Task: estimate the harmonic transition-state theory on r2SCAN+rVV10//rev-vdW-DF2 result for CHOH* → COH* + H* on Ni/Si-terminated NiSi(111) (remark: the same calculation in rev-vdW-DF2 missed its lab check on barriers).
Answer: log10 k_fwd (s⁻¹) at 200 °C 2.9, log10 k_fwd (s⁻¹) at 300 °C 4.8, log10 k_fwd (s⁻¹) at 400 °C 6.1 and log10(k_rev/s⁻¹) at 300 °C, per site at unit coverages 5.3

Q: What does harmonic transition-state theory on RPBE//rev-vdW-DF2 give for surface decomposition of CH₃CH(CH₃)N* to CH₃C(CH₃)N* + H* on the Si termination of CoSi₂(111)?
A: The log10 k_fwd (s⁻¹) at 200 °C is 7.8, the log10 k_fwd (s⁻¹) at 300 °C is 8.7, the log10 k_fwd (s⁻¹) at 400 °C is 9.3 and the log10(k_rev/s⁻¹) at 300 °C, per site at unit coverages is 1.7.